When the Pb6S5Se(10-10) surface (space group P-3m1, No. 164) (3.7 Å thick film) is calculated with HSE06@PBE, the calculated lowest direct bandgap is 1.606 eV.

We ran r2SCAN on a neutral missing P atom (V_{P}) (site 1 of 7) in GaAl6P7 (gallium aluminum phosphide) (space group Cm, No. 8) (simulation box of 42 atoms) and found that its calculated largest eigenvalue gap in the neighborhood of the Fermi level is 1.415 eV and its calculated energy of the lowest unoccupied state relative to the highest occupied state is 0.000 eV.

When a 2D sheet of SnPtS4 (tin platinum sulfide) (space group C2/m, No. 12) (2L) is calculated with r²SCAN+rVV10, the E_vac − E_VBM is 6.32 eV.

When the (11-20) surface plane of Li2BiNbO6 (lithium bismuth niobium oxide) (space group R-3, No. 148) (5.1 Å thick film) is calculated with vdW-DF-cx, the calculated lowest direct bandgap is 1.243 eV.